DFT results

YAl3N4 (space group Cm), Rh on Al's site, an ordered alloy, on the 2a site with 4 N neighbours at a mean 1.95 Å
functional: DD-RSH-CAM
remark: less sure for a partly filled d or f shell
(−1/−2) thermodynamic transition level above the valence band edge: 3.58 eV
(−1/−2) thermodynamic transition level below the conduction band edge: 0.68 eV